crystal, symmetry, functional, result
Cs2CaSn2S4, C2/m, r2SCAN+rVV10, CBM effective mass 0.52 m0
Cl1 Eu1 O3 Te1, Pnma, DFT-r2SCAN, spontaneous magnetization 0.57 T
Nd2CuO4-type La₂PdO₄, -, DFT-r2SCAN, DOS at the Fermi level 0.39 per eV per atom
Cl6 Cu2 Sb1, C2, r2SCAN+U+rVV10, average net Bader charge per Cu atom 0.82 e; average net Bader charge per Sb atom 1.68 e; average net Bader charge per Cl atom -0.55 e